{"formula": "SrMoFeP2", "sg": "I-4m2", "xc": "HSE06 hybrid DFT", "incompressibility [GPa]": 86}
{"formula": "cubic Nb-Au compound NbAu2", "sg": "Fd-3m, cubic", "xc": "DFT (PBEsol)", "incompressibility [GPa]": 191}
{"formula": "orthorhombic cesium magnesium germanide (Cs2MgGe)", "sg": "Cmcm, orthorhombic", "xc": "DFT (PBEsol)", "incompressibility [GPa]": 12}
{"formula": "cubic strontium tin sulfide (Sr3SnS)", "sg": "Pm-3m, cubic", "xc": "PET-OMat-S (machine-learned potential)", "incompressibility [GPa]": 28}